Simulation summary

rock-salt PbSe [Fm-3m], Ni substituting for Pb, 1 in 16 | mBEEF | cell spin magnetic moment: 2 Bohr magnetons | maximum atom-resolved spin moment: 1.426 Bohr magnetons
delafossite silver aluminate [#166], P_O, substitution level 1/26 | DFT (LDA) | cell spin magnetic moment: 1 Bohr magnetons | maximum atom-resolved spin moment: 0.671 Bohr magnetons
Ca1 Na1 O4 V1 [#63], Zr_V, substitution level 1/4 | DFT-HSE06 | cell spin magnetic moment: 1 Bohr magnetons
In5Ga3Se5S3 [P3m1], Hg substituting for Ga (site 2 of 3), 16.7% Hg | DFT (LDA) (remark: doubtful) | cell spin magnetic moment: 0.002 Bohr magnetons | maximum atom-resolved spin moment: 0.001 Bohr magnetons
β′-molybdenum trioxide, Zr_Mo (site 2 of 2), substitution level 1/8 | r²SCAN+rVV10 | cell spin magnetic moment: 2 Bohr magnetons | maximum atom-resolved spin moment: 0.742 Bohr magnetons
Fe1 In8 Y2 [#65], Hg_In (site 2 of 3), substitution level 1/24 | DFT-r2SCAN (remark: doubtful: the cells may be in different spin or electronic states, so their differences needn't come from the stated change) | cell spin magnetic moment: 6.73 Bohr magnetons
Ge1 O1 Se2 Sr1 [#19], La_Sr, substitution level 1/8 | r²SCAN+D3(BJ) | cell spin magnetic moment: 1 Bohr magnetons | maximum atom-resolved spin moment: 0.204 Bohr magnetons
Br4 Fe1 Na2 [#65], Cl_Br (4-fold site), substitution level 1/16 | r²SCAN+rVV10 | cell spin magnetic moment: 16 Bohr magnetons | maximum atom-resolved spin moment: 3.628 Bohr magnetons
Ga2Te5 [I4/m], Ta substituting for Te (3-fold site), 1 in 20 | optB88-vdW (remark: doubtful: the moment doesn't fit the electron count, so bands are partly filled on this k-mesh) | cell spin magnetic moment: 0.852 Bohr magnetons | maximum atom-resolved spin moment: 0.520 Bohr magnetons
Al2 C1 N1 O1 Sc1 [#166], Cl_O, substitution level 1/8 | HLE17 (remark: doubtful) | cell spin magnetic moment: 0.174 Bohr magnetons | maximum atom-resolved spin moment: 0.035 Bohr magnetons
Fe1 Ni2 O6 Rh1 [#146], V_Ni^{×} (site 1 of 2), 40-atom supercell | r²SCAN+rVV10 | cell spin magnetic moment: 24 Bohr magnetons | maximum atom-resolved spin moment: 3.726 Bohr magnetons
B20 iron monosilicide, Ir_Si, 25% Ir doping | DFT (LDA) (remark: doubtful: the moment doesn't fit the electron count, so bands are partly filled on this k-mesh) | cell spin magnetic moment: 5.412 Bohr magnetons | maximum atom-resolved spin moment: 1.356 Bohr magnetons
ordered PuSe0.25S0.75 [#221], V_Se^{×}, 32-atom supercell | HSEsol | cell spin magnetic moment: 96.02 Bohr magnetons | maximum atom-resolved spin moment: 5.195 Bohr magnetons
As2 Ga3 Sb1 [#146], V_Ga^{×} (site 1 of 4), 24-atom supercell | DFT-r2SCAN (remark: doubtful) | cell spin magnetic moment: 0.260 Bohr magnetons | maximum atom-resolved spin moment: 0.052 Bohr magnetons
Ba2 Fe1 La1 O6 [#225], Rb_Ba, substitution level 1/8 | vdW-DF-cx (remark: not the ground state) | cell spin magnetic moment: 13 Bohr magnetons | maximum atom-resolved spin moment: 2.318 Bohr magnetons
Ag1 Br3 Mn1 [#12], V_Br^{×} (site 2 of 2), 30-atom supercell | DFT-r2SCAN | cell spin magnetic moment: 29 Bohr magnetons | maximum atom-resolved spin moment: 4.492 Bohr magnetons
O8 Si1 Ti1 Zr2 [#35], V_Zr^{×} (site 2 of 2), 48-atom supercell | DFT-PBEsol (remark: doubtful: the moment doesn't fit the electron count, so bands are partly filled on this k-mesh) | cell spin magnetic moment: 2.517 Bohr magnetons | maximum atom-resolved spin moment: 0.319 Bohr magnetons
Hf1 Pt1 S6 Zr1 [#156], N_S (site 5 of 6), substitution level 1/24 | r²SCAN+D3(BJ) | cell spin magnetic moment: 1 Bohr magnetons | maximum atom-resolved spin moment: 0.751 Bohr magnetons
Br3 Li1 Sn1 [#161], Al_Sn, substitution level 1/8 | DFT-r2SCAN | cell spin magnetic moment: 1 Bohr magnetons | maximum atom-resolved spin moment: 0.351 Bohr magnetons
As2 Na2 Th1 [#164], V_As^{×}, 45-atom supercell | TASK | cell spin magnetic moment: 0.990 Bohr magnetons | maximum atom-resolved spin moment: 0.067 Bohr magnetons
Ge1 Si2 [#53], Co_Si (next to 4 Si), substitution level 1/16 | AM05 (remark: doubtful) | cell spin magnetic moment: 0.107 Bohr magnetons | maximum atom-resolved spin moment: 0.061 Bohr magnetons
ordered Mg0.375Cd0.625Te [#6], Bi_Te (site 4 of 8), substitution level 1/16 | DFT (LDA) (remark: doubtful) | cell spin magnetic moment: 0.338 Bohr magnetons | maximum atom-resolved spin moment: 0.120 Bohr magnetons
HfGeO4 (hafnium germanate) [#88], As_O, substitution level 1/16 | DFT-r2SCAN | cell spin magnetic moment: 1 Bohr magnetons | maximum atom-resolved spin moment: 0.211 Bohr magnetons
RbBC4N4 (rubidium tetracyanoborate) [#88], Si_B, substitution level 1/4 | BEEF-vdW | cell spin magnetic moment: 1 Bohr magnetons | maximum atom-resolved spin moment: 0.165 Bohr magnetons